r²SCAN gives monoclinic intermetallic La5Al4 [C2/m, No. 12] a plasma frequency of 2.59 eV, a root-mean-square Fermi velocity of 3.35 ×10⁵ m/s, a ρ0λ product of 26.5 ×10⁻¹⁶ Ω m², a lowest Drude plasma frequency of 2.25 eV, a highest plasma frequency ωp in any direction of 2.77 eV and a best-axis ρλ of 21.9 ×10⁻¹⁶ Ω m².
r2SCAN+rVV10 predicts that tetragonal Ba2Sr4As3F2 [I4/mmm, No. 139] has a plasma frequency of 1.92 eV, a root-mean-square Fermi velocity of 4.11 ×10⁵ m/s, a ρ0λ product of 55.8 ×10⁻¹⁶ Ω m², a lowest Drude plasma frequency of 0.32 eV, a highest plasma frequency ωp in any direction of 2.34 eV and a best-axis ρλ of 37.6 ×10⁻¹⁶ Ω m².
r2SCAN+rVV10 gives monoclinic sodium uranium plutonium telluride Na2UPuTe4 [P2/m, No. 10] a plasma frequency of 0.76 eV, a root-mean-square Fermi velocity of 1.49 ×10⁵ m/s, a ρ0λ product of 171 ×10⁻¹⁶ Ω m², a lowest Drude plasma frequency of 0.18 eV, a highest plasma frequency ωp in any direction of 1.27 eV and a best-axis ρλ of 70.9 ×10⁻¹⁶ Ω m².
r²SCAN gives MgV2Pt9 [P4/mmm] a plasma frequency of 3.84 eV, a root-mean-square Fermi velocity of 3.43 ×10⁵ m/s, a ρ0λ product of 12.7 ×10⁻¹⁶ Ω m², a lowest Drude plasma frequency of 2.61 eV, a highest plasma frequency ωp in any direction of 4.32 eV and a best-axis ρλ of 10.3 ×10⁻¹⁶ Ω m².
r²SCAN predicts that orthorhombic scandium tantalum carbide ScTa3C4 [Cmmm, No. 65] has a plasma frequency of 5.77 eV, a root-mean-square Fermi velocity of 7.50 ×10⁵ m/s, a ρ0λ product of 11.6 ×10⁻¹⁶ Ω m², a lowest Drude plasma frequency of 5.40 eV, a highest plasma frequency ωp in any direction of 5.98 eV and a best-axis ρλ of 10.6 ×10⁻¹⁶ Ω m².
r²SCAN predicts that tetragonal intermetallic Zr4InBi2 [I-42d, No. 122] has a plasma frequency of 2.16 eV, a root-mean-square Fermi velocity of 2.27 ×10⁵ m/s, a ρ0λ product of 26.3 ×10⁻¹⁶ Ω m², a lowest Drude plasma frequency of 2.16 eV, a highest plasma frequency ωp in any direction of 2.17 eV and a best-axis ρλ of 25.7 ×10⁻¹⁶ Ω m².
r²SCAN gives monoclinic intermetallic Mn6Fe2Co [P21/m, No. 11] a plasma frequency of 1.60 eV, a root-mean-square Fermi velocity of 1.67 ×10⁵ m/s, a ρ0λ product of 35.3 ×10⁻¹⁶ Ω m², a lowest Drude plasma frequency of 0.86 eV, a highest plasma frequency ωp in any direction of 2.40 eV and a best-axis ρλ of 17.0 ×10⁻¹⁶ Ω m².
r²SCAN predicts that hexagonal gold niobium selenide AuNbSe2 [P63/mmc, No. 194] has a plasma frequency of 0.98 eV, a root-mean-square Fermi velocity of 2.70 ×10⁵ m/s and a ρ0λ product of 152 ×10⁻¹⁶ Ω m².
r²SCAN gives orthorhombic iridium zinc boride Ir4ZnB3 [Pmmm, No. 47] a plasma frequency of 5.35 eV, a root-mean-square Fermi velocity of 6.76 ×10⁵ m/s, a ρ0λ product of 12.4 ×10⁻¹⁶ Ω m², a lowest Drude plasma frequency of 3.69 eV, a highest plasma frequency ωp in any direction of 6.39 eV and a best-axis ρλ of 8.81 ×10⁻¹⁶ Ω m².
r²SCAN gives monoclinic intermetallic Sc2Rh4Ga3 [C2/m, No. 12] a plasma frequency of 3.37 eV, a root-mean-square Fermi velocity of 5.15 ×10⁵ m/s, a ρ0λ product of 23.6 ×10⁻¹⁶ Ω m², a lowest Drude plasma frequency of 3.24 eV, a highest plasma frequency ωp in any direction of 3.48 eV and a best-axis ρλ of 22.8 ×10⁻¹⁶ Ω m².
r²SCAN gives orthorhombic intermetallic SrAuGa3 [Cmcm, No. 63] a plasma frequency of 5.46 eV, a root-mean-square Fermi velocity of 8.87 ×10⁵ m/s, a ρ0λ product of 15.5 ×10⁻¹⁶ Ω m², a lowest Drude plasma frequency of 5.00 eV, a highest plasma frequency ωp in any direction of 6.14 eV and a best-axis ρλ of 12.9 ×10⁻¹⁶ Ω m².
r²SCAN gives hexagonal Ta4AlC2S [P-6m2, No. 187] a plasma frequency of 4.86 eV, a root-mean-square Fermi velocity of 7.15 ×10⁵ m/s, a ρ0λ product of 15.5 ×10⁻¹⁶ Ω m², a lowest Drude plasma frequency of 2.03 eV, a highest plasma frequency ωp in any direction of 5.77 eV and a best-axis ρλ of 11.2 ×10⁻¹⁶ Ω m².
r²SCAN predicts that tetragonal intermetallic CaIr2Ga2 [I4/mmm, No. 139] has a plasma frequency of 3.08 eV, a root-mean-square Fermi velocity of 5.51 ×10⁵ m/s, a ρ0λ product of 30.0 ×10⁻¹⁶ Ω m², a lowest Drude plasma frequency of 2.29 eV, a highest plasma frequency ωp in any direction of 3.41 eV and a best-axis ρλ of 24.8 ×10⁻¹⁶ Ω m².
r²SCAN gives orthorhombic intermetallic ScPd5Cu2 [Pbam, No. 55] a plasma frequency of 4.07 eV, a root-mean-square Fermi velocity of 6.16 ×10⁵ m/s, a ρ0λ product of 19.3 ×10⁻¹⁶ Ω m², a lowest Drude plasma frequency of 3.26 eV, a highest plasma frequency ωp in any direction of 4.70 eV and a best-axis ρλ of 15.6 ×10⁻¹⁶ Ω m².
r2SCAN+rVV10 gives Y6Sb5Se [C2/m] a plasma frequency of 3.04 eV, a root-mean-square Fermi velocity of 7.33 ×10⁵ m/s, a ρ0λ product of 39.4 ×10⁻¹⁶ Ω m², a lowest Drude plasma frequency of 2.97 eV, a highest plasma frequency ωp in any direction of 3.15 eV and a best-axis ρλ of 36.6 ×10⁻¹⁶ Ω m².
r2SCAN+rVV10 gives CaNi [R-3m] a plasma frequency of 3.61 eV, a root-mean-square Fermi velocity of 4.11 ×10⁵ m/s, a ρ0λ product of 19.6 ×10⁻¹⁶ Ω m², a lowest Drude plasma frequency of 3.52 eV, a highest plasma frequency ωp in any direction of 3.65 eV and a best-axis ρλ of 17.1 ×10⁻¹⁶ Ω m².
r²SCAN predicts that hexagonal tantalum chromium phosphide TaCrP [P-62m, No. 189] has a plasma frequency of 1.90 eV, a root-mean-square Fermi velocity of 2.00 ×10⁵ m/s, a ρ0λ product of 29.0 ×10⁻¹⁶ Ω m², a lowest Drude plasma frequency of 1.69 eV, a highest plasma frequency ωp in any direction of 2.27 eV and a best-axis ρλ of 21.2 ×10⁻¹⁶ Ω m².
r²SCAN predicts that TaW4Mo5 [P4/mmm] has a plasma frequency of 6.57 eV, a root-mean-square Fermi velocity of 7.62 ×10⁵ m/s, a ρ0λ product of 9.13 ×10⁻¹⁶ Ω m², a lowest Drude plasma frequency of 6.19 eV, a highest plasma frequency ωp in any direction of 6.75 eV and a best-axis ρλ of 8.78 ×10⁻¹⁶ Ω m².
r²SCAN predicts that trigonal intermetallic Mg6Ag2Zn [P-3m1, No. 164] has a plasma frequency of 6.83 eV, a root-mean-square Fermi velocity of 11.1 ×10⁵ m/s, a ρ0λ product of 12.2 ×10⁻¹⁶ Ω m², a lowest Drude plasma frequency of 6.39 eV, a highest plasma frequency ωp in any direction of 7.04 eV and a best-axis ρλ of 11.8 ×10⁻¹⁶ Ω m².
r²SCAN predicts that trigonal zirconium niobium gallium carbide ZrNb3Ga2C2 [P3m1, No. 156] has a plasma frequency of 3.51 eV, a root-mean-square Fermi velocity of 4.38 ×10⁵ m/s, a ρ0λ product of 18.8 ×10⁻¹⁶ Ω m², a lowest Drude plasma frequency of 2.77 eV, a highest plasma frequency ωp in any direction of 3.82 eV and a best-axis ρλ of 16.4 ×10⁻¹⁶ Ω m².
r²SCAN gives tetragonal iron nickel phosphide FeNiP [P4/nmm, No. 129] a plasma frequency of 3.02 eV, a root-mean-square Fermi velocity of 3.23 ×10⁵ m/s, a ρ0λ product of 19.0 ×10⁻¹⁶ Ω m², a lowest Drude plasma frequency of 2.33 eV, a highest plasma frequency ωp in any direction of 3.31 eV and a best-axis ρλ of 15.8 ×10⁻¹⁶ Ω m².
r²SCAN predicts that monoclinic lanthanum scandium sulfide La3Sc2S7 [Cm, No. 8] has a plasma frequency of 1.95 eV, a root-mean-square Fermi velocity of 5.05 ×10⁵ m/s, a ρ0λ product of 66.3 ×10⁻¹⁶ Ω m², a lowest Drude plasma frequency of 0.70 eV, a highest plasma frequency ωp in any direction of 2.95 eV and a best-axis ρλ of 30.3 ×10⁻¹⁶ Ω m².
r²SCAN predicts that Rh2CoAl [P4/mmm] has a plasma frequency of 4.80 eV, a root-mean-square Fermi velocity of 4.61 ×10⁵ m/s, a ρ0λ product of 12.4 ×10⁻¹⁶ Ω m², a lowest Drude plasma frequency of 4.04 eV, a highest plasma frequency ωp in any direction of 5.14 eV and a best-axis ρλ of 10.1 ×10⁻¹⁶ Ω m².
r2SCAN+rVV10 predicts that Ba2InN [Cmcm] has a plasma frequency of 2.13 eV, a root-mean-square Fermi velocity of 3.57 ×10⁵ m/s, a ρ0λ product of 44.1 ×10⁻¹⁶ Ω m², a lowest Drude plasma frequency of 1.37 eV, a highest plasma frequency ωp in any direction of 3.10 eV and a best-axis ρλ of 24.2 ×10⁻¹⁶ Ω m².